DFT results

Compound, Symmetry, Theory, Result, experiment
LaRbS2, R-3m, r2SCAN+rVV10, density 3.95 g/cm³; energy above competing phases -144 meV/atom; cohesive energy 4.99 eV/atom, -
NiVF6, P-1, r2SCAN+U, density 3.85 g/cm³; energy above competing phases -20 meV/atom, -
P4S16, P-1, r2SCAN+D4, density 2.01 g/cm³, -
CoF6Rb2, I4/mmm, DFT (r2SCAN), density 3.83 g/cm³; energy above competing phases -103 meV/atom; cohesive energy 3.85 eV/atom, -
F6GaLiSn, Pc, DFT (r2SCAN), density 4.22 g/cm³; cohesive energy 4.20 eV/atom, -
Co2GeO6Rb, P312, r2SCAN+rVV10, density 4.50 g/cm³; cohesive energy 4.81 eV/atom, -
Th6Ni5Bi8, I-4, DFT (r2SCAN), density 11.91 g/cm³; energy above competing phases -2 meV/atom; cohesive energy 4.80 eV/atom, -
breithauptite (NiSb), P63/mmc, r2SCAN+rVV10, density 8.85 g/cm³; energy above competing phases -81 meV/atom; cohesive energy 4.13 eV/atom; states at Fermi level 0.42 per eV per atom, "density 8.23 g/cm³ (breithauptite, specific gravity)"
Be12Ga2Nb2Pd3, R-3m, DFT (r2SCAN), density 5.87 g/cm³; cohesive energy 4.26 eV/atom; states at Fermi level 0.36 per eV per atom, -
anti-K2NiF4-type OSb2Sr4, -, r2SCAN+rVV10, density 4.79 g/cm³; energy above competing phases -78 meV/atom; cohesive energy 4.16 eV/atom, -
F2FeO3Ru, Cc, DFT (r2SCAN), density 5.29 g/cm³; cohesive energy 4.72 eV/atom, -
CsMnZrAsS2, Cmcm, r2SCAN+rVV10, density 4.48 g/cm³; cohesive energy 4.58 eV/atom, -